Calculated properties

PBE+D3(BJ) run on AlOCl (No. 59), -1% uniaxial strain along [100] finished: elastic strain energy = 0.934 meV atom⁻¹, uniaxial stress σ (positive in tension) = -1.892 GPa
PET-OMAD-S (machine-learned potential) run on LiAg7 (No. 225), -1.6% uniaxial strain along [110] finished: elastic strain energy = 1.524 meV atom⁻¹, uniaxial stress σ (positive in tension) = -1.926 GPa
GGA-PBEsol run on In2GaAlAs4 (No. 25), -1.6% biaxial strain in the (100) plane finished: elastic strain energy = 5.424 meV atom⁻¹, avg. in-plane stress (+ = tension) = -2.055 GPa
GGA-PBE run on GeGaSbTe4, nanosheet, +1.2% biaxial strain in its plane finished: elastic strain energy = 1.890 meV atom⁻¹, mean normal membrane stress (tension positive) = 1.200 N/m
GGA-PBEsol run on HfSiC2 (No. 186), -0.75% biaxial strain in the (0001) plane finished: elastic strain energy = 1.328 meV atom⁻¹, avg. in-plane stress (+ = tension) = -2.130 GPa
MACE-MPA-0 (machine-learned potential) run on HfNb2TiO8 (No. 35), -3% uniaxial strain along [001] finished: elastic strain energy = 7.076 meV atom⁻¹, uniaxial stress σ (positive in tension) = -6.247 GPa
PET-OMAD-S (machine-learned potential) run on GeSnS2Se2, nanosheet, -1.2% uniaxial strain along a shortest lattice vector finished: elastic strain energy = 1.045 meV atom⁻¹, in-plane uniaxial stress (+ tensile, − compressive) = -0.751 N/m
GGA-PBE run on cubic WO3, +0.75% biaxial strain in the (110) plane finished: elastic strain energy = 2.109 meV atom⁻¹, avg. in-plane stress (+ = tension) = 3.130 GPa
PET-OMat-S (machine-learned potential) run on Sr2NbTiO6 (No. 123), +1% biaxial strain in the (001) plane finished: elastic strain energy = 2.680 meV atom⁻¹, avg. in-plane stress (+ = tension) = 3.259 GPa
BLYP run on Hg4ZnSe5 (No. 160), +1% biaxial strain in the (0001) plane finished: elastic strain energy = 1.762 meV atom⁻¹, avg. in-plane stress (+ = tension) = 0.891 GPa
PET-OMAD-S (machine-learned potential) run on PdTe2 (No. 164), -3% biaxial strain in the (0001) plane finished: elastic strain energy = 14.02 meV atom⁻¹, avg. in-plane stress (+ = tension) = -2.400 GPa
GGA-PBE run on MgH2MoO5 (No. 2), -1% uniaxial strain along [001] finished: elastic strain energy = 0.457 meV atom⁻¹, uniaxial stress σ (positive in tension) = -0.909 GPa
DFT-LDA run on TiSnS4 (No. 164), -1.6% biaxial strain in the (0001) plane finished: elastic strain energy = 5.873 meV atom⁻¹, avg. in-plane stress (+ = tension) = -3.029 GPa
GGA-PBEsol run on AgCuGa2Se4 (No. 82), +2% biaxial strain in the (001) plane, other dimensions held finished: elastic strain energy = 7.699 meV atom⁻¹, avg. in-plane stress (+ = tension) = 2.595 GPa
GGA-PBEsol run on La2Ti2O7 pyrochlore, +2% biaxial strain in the (110) plane finished: elastic strain energy = 10.07 meV atom⁻¹, avg. in-plane stress (+ = tension) = 6.440 GPa
r²SCAN run on Nb2CN (P4/nmm), -1.6% uniaxial strain along [001] (remark: doubtful) finished: elastic strain energy = 5.988 meV atom⁻¹
PET-OMAD-S (machine-learned potential) run on otavite (CdCO3) (R-3c), +0.75% biaxial strain in the (10-10) plane finished: elastic strain energy = 0.493 meV atom⁻¹, avg. in-plane stress (+ = tension) = 0.941 GPa
r²SCAN run on Mg3ZnO4 (No. 166), -0.5% uniaxial strain along [11-20] finished: elastic strain energy = 0.216 meV atom⁻¹, uniaxial stress σ (positive in tension) = -1.491 GPa
GGA-PBEsol run on monoclinic CsH2PO4 (No. 11), +3.38% shear strain between [001] and [010] finished: elastic strain energy = 0.459 meV atom⁻¹, shear stress component = 0.313 GPa
MACE-MPA-0 (machine-learned potential) run on CuPt-type Ga2AsSb, -3% uniaxial strain along [1-100], other dimensions held finished: elastic strain energy = 7.108 meV atom⁻¹, uniaxial stress σ (positive in tension) = -2.889 GPa
rVV10 run on SnGeSe2 (Pmc21), -4.5% uniaxial strain along [100], other dimensions held finished: elastic strain energy = 12.82 meV atom⁻¹, uniaxial stress σ (positive in tension) = -3.552 GPa
PET-OMat-S+D3(BJ) (machine-learned potential) run on Hg2SeTe (No. 115), +1.8% shear strain between [110] and [001] finished: elastic strain energy = 0.573 meV atom⁻¹, shear stress component = 0.261 GPa
PET-MAD-S 1.6 (machine-learned potential) run on cubic K2SnCl6, +1.5% biaxial strain in the (001) plane finished: elastic strain energy = 0.777 meV atom⁻¹, avg. in-plane stress (+ = tension) = 0.307 GPa
DFT-LDA run on TaVSi4 (No. 3), -1% biaxial strain in the (100) plane (remark: doubtful) finished: elastic strain energy = 4.099 meV atom⁻¹